Simulation summary

| compound | symmetry | functional | formation energy [eV per atom] |
|---|---|---|---|
| rhombohedral Li2Sb(AsF6)F6 | R-3 | r²SCAN+rVV10 | -2.70 |
| tetragonal Ca2CuO2I2 | P4/mnc | r²SCAN+U+rVV10 | -1.99 |
| NaGeSi2As3 | Pnma | r²SCAN+rVV10 | -0.20 |
| hexagonal Ti2Ta2SiB6 | P-6m2 | r²SCAN | -0.88 |